DFT results

reaction Cu(CF3C(O)CC(CF3)O)(vtms)* → Cu(vtms)* + CF3C(O)CC(CF3)O* on Al-terminated θ-CuAl2(001), vtms: vinyltrimethylsilane, SiC5H12 by harmonic transition-state theory on r2SCAN+rVV10//rev-vdW-DF2 (remark: the same calculation in rev-vdW-DF2 missed its lab check on barriers) => decadic logarithm of the forward rate coefficient in s⁻¹ at 200 °C 5.9, decadic logarithm of the forward rate coefficient in s⁻¹ at 300 °C 7.3, decadic logarithm of the forward rate coefficient in s⁻¹ at 400 °C 8.3, base-10 logarithm of the per-site reverse rate constant in s⁻¹ at 300 °C and unit coverages 1.9
a single Ir adatom at a B step (with a triangular microfacet), with Sb in every second site of its edge, of Ir(111) by RPBE (remark: the same calculation in r2SCAN+rVV10 missed its lab check on metal adatoms; the adatom is metastable, as it's lower once it enters or rearranges the surface; the added element's arrangement is assumed) => adsorption energy of the adatom attached to the step from the lower terrace, free-atom reference (negative = bound) -5.325 eV
a-GaZnO (Ga:Zn = 1:1), Zn atom (bonded to 4 O; 3.28 Å from the defect) at interstitial H (charge -1; as a hydroxyl; nearest metals Zn at 2.3 Å, Ga at 2.3 Å, Ga at 2.5 Å, Ga at 3.2 Å and Zn at 3.3 Å) by HSE06 on r2SCAN geometries (remark: such values missed their lab check; a learned potential made the glass; it may ionize in a larger cell; metals trap two of the electrons, and in HSE06 such forms are almost never as stable as charge +1; includes a lasting rearrangement of the glass) => C_Q(⁶⁷Zn) -4.0 MHz
MoP (P$\bar{6}$m2, #187), freestanding [2$\bar{1}$$\bar{1}$0]-oriented nanowire, 0.83 nm in diameter,, 12 atoms per unit cell, composition Mo$_6$P$_6$ by DFT (r2SCAN) (remark: not checked against measurements; magnetic here, unlike the bulk, perhaps spuriously) => E − E$_{bulk}$ per atom at 0 K 1.051 eV/atom, excess energy per unit nominal surface area at 0 K 2.41 J m⁻²